Calculated properties

| Formula | Symmetry | Case | Method | Fe Bader charge [e] | Magnetic moment on the Fe atom [μ_B] | Ω_rel [Å³] | Shortest Fe-Mo interatomic distance [Å] | Shortest Fe-N interatomic distance [Å] |
|---|---|---|---|---|---|---|---|---|
| molybdenum mononitride | No. 62 | Fe incorporated on the N sublattice (Fe_N) | r2SCAN | -0.45 | 0.6 | 8.4 | 2.23 | 2.88 |